Calculated properties

CdHg5S5Se (space group P3m1), N substituting for S (site 3 of 5), 1 in 15
functional: DFT-PBE
remark: doubtful: it includes the strain energy of another functional's geometry
ΔE_sub: 3.39 eV

ordered W0.5Mo0.5S2 (space group No. 51), neutral W vacancy defect, 24-atom supercell
functional: r2SCAN+D3(BJ)
avg. 1NN radial relaxation around the defect (+ outward, − inward): 0.004 Å
greatest distance moved by any host atom: 0.065 Å